Simulation summary

According to PBEsol, tetragonal Ni2RhTa in I-4m2 has a ρ_0λ averaged over transport directions of 11.23 10⁻¹⁶ Ω m², a resistivity–mean free path product in the basal plane of 10.87 10⁻¹⁶ Ω m², a c-axis resistivity–mean free path product of 12.01 10⁻¹⁶ Ω m², a Poisson's ratio from the Hill-averaged bulk and shear moduli of 0.325, an aggregate compressional wave velocity V_P of 5.498 km s⁻¹ and an isotropic aggregate V_S of 2.798 km s⁻¹.